Computed values

Ga4AlP3NSb (space group No. 8) by DFT (PBEsol) (remark: doubtful: the cell and its end members may not have kept one structure) => energy of mixing from Ga4AlP4Sb and Ga4AlN4Sb in the Imm2 structure 44.64 meV/atom